Compound & Space group & Theory & Remark & Energy of mixing from SnSe2 and HfSe2 in the Fdd2 structure [meV/atom] \\
\hline
HfSn$_{5}$Se$_{12}$ & C2 & DFT-r2SCAN & doubtful: the cell and its end members may not have kept one structure & 50.87 \\